We ran transition-state theory on optB88-vdW//r²SCAN+rVV10 on the reaction O-H* + ZnEt2 → O-ZnEt* + C2H6 (ZnEt2 = diethylzinc) at a full inhibitor layer of (dimethylamino)trimethylsilane (bound by SiMe3(NMe2) + H* → SiC3H9* + C2H7N; 2.5 per nm²), less one molecule per cell, on amorphous HfO₂ film surface with an areal OH density of 6.7/nm² (10 Pa gas pressure, 1.19 nm² cell) (remark: not checked against measurements; one patch of a glass that a learned potential made; with estimated vibrations) and found that its Arrhenius activation energy at 250 °C, relative to the adsorbed state is 0.31 eV, its log10(k/s⁻¹) from the adsorbed state at 250 °C is 10.2, its log10(k_rev/s⁻¹) at 250 °C is -1.0, its Arrhenius activation energy of the gaseous product's desorption step, 250 °C is 0.34 eV, its common logarithm of k_des in s⁻¹ for the volatile product at 250 °C is 11.4 and its base-10 logarithm of the reactive sticking coefficient, 250 °C is 0.0.
When the reaction O-H* + Ru(tmm)(CO)3 → O-Ru(CO)3(tmm·H)* (Ru(tmm)(CO)3 = tricarbonyl(trimethylenemethane)ruthenium) at a full inhibitor layer of (dimethylamino)trimethylsilane (bound by SiMe3(NMe2) + H* → SiC3H9* + C2H7N; 2.5 per nm²), less one molecule per cell, on α-cristobalite SiO₂(101) surface with a single-silanol density of 4.9 nm⁻² (10 Pa gas pressure, 1.63 nm² cell) is calculated with transition-state theory on rev-vdW-DF2//r²SCAN+rVV10 (remark: not checked against measurements; with estimated vibrations), the Arrhenius activation energy at 250 °C, relative to the adsorbed state is 1.15 eV, the log10(k/s⁻¹) from the adsorbed state at 250 °C is 1.0, the log10(k_rev/s⁻¹) at 250 °C is 3.5 and the log10 of the forward rate per site in s⁻¹ at 250 °C, ignoring the reverse reaction is -7.4.
When the reaction [C4H9S]* + LaCp3 → C5H5* + [C4H9S]La(C5H5)2 (LaCp3 = tris(cyclopentadienyl)lanthanum) at a full inhibitor layer of butanethiol (bound by BuSH → C4H9S* + ½ H2; 5.6 per nm²), less one molecule per cell, on bare TiN(100) (1.78 nm² cell, gas at 10 Pa) is calculated with transition-state theory on rev-vdW-DF2//r²SCAN+rVV10 (remark: not checked against measurements; from a constrained structure, not a true saddle; the reference layer relaxed to a lower form; the top may be a constrained point on the way into the layer; with estimated vibrations), the Arrhenius activation energy at 250 °C, relative to the adsorbed state is 2.13 eV, the log10(k/s⁻¹) from the adsorbed state at 250 °C is -7.5 and the base-10 logarithm of the reactive sticking coefficient, 250 °C is -17.6.
We ran transition-state theory on rev-vdW-DF2//r²SCAN+rVV10 on the reaction Mo(MeCp)(CO)2(NO) → Mo(MeCp)(CO)2(NO)* (between the inhibitors; Mo(MeCp)(CO)2(NO) = dicarbonyl(methylcyclopentadienyl)(nitrosyl)molybdenum) at a full inhibitor layer of butanethiol (bound by BuSH → C4H9S* + ½ H2; 6.1 per nm²), less one molecule per cell, on W(110) (clean surface) (10 Pa gas pressure, 1.48 nm² cell) (remark: not checked against measurements; from a constrained structure, not a true saddle; the reference layer relaxed to a lower form; the top may be a constrained point on the way into the layer; with estimated vibrations) and found that its Arrhenius activation energy at 250 °C, relative to the adsorbed state is 1.57 eV, its log10(k/s⁻¹) from the adsorbed state at 250 °C is -3.1, its log10(k_rev/s⁻¹) at 250 °C is -10.0 and its base-10 logarithm of the reactive sticking coefficient, 250 °C is -16.7.